Calculations on ordered Mg0.5Zn0.5O [P-6m2] with PBE yield a formation energy from the elements of -2.03 eV atom⁻¹.